crystal, symmetry, system, functional, remark, surface energy [J/m²]
FeCd3In8Sn4As16, I-4m2, (103) surface, r²SCAN+rVV10, -, 0.8
CoIrBe2, #225, (311) face, r2SCAN, -, 2.6
Cu2GeTe3, #44, (101) face, LDA, -, 0.4
Bi2O2Te, #139, (001) face, r2SCAN, may be polar, 1.0